DFT results

- IrSc2Mg(1 1 0) surface in P4/mmm, #123, 17.6 Å slab: rev-vdW-DF2 work function 3.65 eV
- VNa2KSe4, slab model of the (100) surface, roughly 11 angstroms thick, using the ordered phase's crystallographic axes, outermost selenium atoms replaced by sulfur: hybrid DFT (HSE06) theoretical energy gap 2.07 eV
- TaZrHf2Se8 in Pm, #6, nanosheet, 2 layers thick: vdW-DF2 N(E) within ~0.2 eV of EF 0.328 states/eV per atom
- Zr6GeBi2 in P-62m, (10-10) surface, 19.8 Å film: HISS N(E) within ~0.2 eV of EF 0.443 states/eV per atom
- dicobalt nitride(1 0 0) surface in Pnnm, #58, 8.4 Å slab: hybrid DFT (HSE06) work function 4.62 eV
- In2AlPAs2 in I-4m2, (100) surface, 4.2 Å film: DFT (r2SCAN) ionization potential (IP) 5.50 eV
- alamosite (lead metasilicate), neutral O self-interstitial, 60-atom cell, μi = μi(pure element): DFT-LDA (remark: doubtful: it includes the strain energy of another functional's geometry) formation energy E_f 1.07 eV
- GaAl3Sb3As in R3m, #160, neutral Al-on-As antisite defect, 32-atom cell, μi = μi(pure element): DFT-LDA (remark: doubtful: it includes the strain energy of another functional's geometry) formation energy E_f 2.61 eV
- Ag2CaSiSe4 in I222, #23: rev-vdW-DF2 (remark: doubtful: it includes the strain energy of another functional's geometry) formation energy -0.66 eV per atom
- Mg4La5Ag in P4/mmm, neutral Ag interstitial, 40-atom cell: vdW-DF2 N(E) within ~0.4 eV of EF 1.053 states/eV per atom
- In4K4As3P in P1, #1: DFT (r2SCAN) directional harmonic mean hole mass ⟨1/mh*⟩⁻¹ 0.786 m_e, ΔH_mix relative to KInP (C2/m) and KInAs (C2/m) 1.144 meV atom⁻¹
- Al3CuTi2(10-10) surface in P63/mmc, #194, 4.4 Å slab: hybrid DFT (HSE06) net magnetic moment μ 0.40 μ_B/atom